compound & method & valence offset (film less substrate) [eV] & conduction offset (film less substrate) [eV] \\
\hline
GaSe(0001) (P6$_3$/mmc)/ZnSiAs$_2$(110) & r²SCAN+rVV10 with HSE06 band edges & -0.121 & -0.0210 \\